formula  system  method  remark  change in the vacuum level from the unmodified surface, with potentials aligned deep in the slab [eV]
initially bare m-HfO$_2$($\bar{1}$11) after adsorption of 10.7 HCl/nm²  1.31 nm² cell  r2SCAN+rVV10  a rebuilt layer, which a real surface needn't reach  2.02